WMo$_{2}$(100) surface [Fmmm], 7.8 Å slab by DFT-PBEsol => average nearest-neighbor distance 2.605 Å, distance between the top and bottom atomic planes of the slab 6.035 Å, minimum atomic pair distance r$_{min}$ 2.525 Å
InB$_{3}$N$_{2}$P$_{2}$ [Cm] by DFT-r2SCAN => average volume per atom 13 A^3/atom
rhombohedral bismuth(11$\bar{2}$0) surface, 9.2 Å slab by DFT-PBE => average nearest-neighbor distance 3.070 Å, distance between the top and bottom atomic planes of the slab 6.720 Å, minimum atomic pair distance r$_{min}$ 3.070 Å
PtZnSn$_{2}$(10$\bar{1}$0) surface [P$\bar{3}$m1], 7.6 Å slab by DFT-PBEsol => calculated energy band gap 0.0 eV
HfTaNbC$_{3}$ [P3m1], neutral C-site vacancy (next to 3 Hf and 3 Ta), vs. pure elements, 24 atoms/cell by DFT (LDA) (remark: doubtful: it includes the strain energy of another functional's geometry) => E$_{form}$ 1.4 eV
TiNbGe$_{4}$(010) surface [Amm2], 7.4 Å slab by DFT-PBE => surface energy 1.3 J/m²
TiSn$_{2}$Se$_{6}$ [R$\bar{3}$], neutral Sn-on-Se antisite, 36-atom host supercell by PBE+D3(BJ) => average outward breathing displacement of the defect's nearest neighbours 0.273 Å, max. displacement of host atoms 0.393 Å
Cd$_{2}$ZnTe$_{3}$(100) surface [I$\bar{4}$m2], 4.6 Å slab by PBE+D3 => E$_{vac}$ − E$_{VBM}$ 5.4 eV
Ta$_{3}$Nb$_{2}$C$_{5}$ [R$\bar{3}$m], B substitutional on C (next to 6 Nb), dopant: B, 6.67% by DFT-PBEsol => lattice parameter a 3.149 Å, lattice parameter c 38.57 Å, average bond length at the dopant site (6 nearest neighbors) 2.250 Å, lattice volume change on a per-atom basis 0.552 %
GaAl$_{3}$N$_{3}$P(11$\bar{2}$0) surface [P3m1], 4.9 Å slab by DFT-PBEsol (remark: doubtful: it includes the strain energy of another functional's geometry) => surface energy 1.3 J/m²
Hf6Co3NiSi6 [Cm] by SevenNet-l3i5 (machine-learned potential) => formation enthalpy -0.9 eV atom⁻¹
Ba2LaO6Ru [No. 148] by DFT-PBE => lattice parameter a 6.127 Å, lattice parameter c 14.81 Å